Within PET-MAD-S 1.6 (machine-learned potential), Ag1 H8 Sc1 Tl4 in Cmmm is found to have an atomic volume of 16.8 Å³ per atom.
ordered Ge0.75Si0.25 in P-4m2 (+0.75% [100] uniaxial strain) was studied in GFN1-xTB (tight binding), where its frequency of the lowest Γ-point optical mode (negative values denote imaginary frequencies) equals 70.51 cm⁻¹.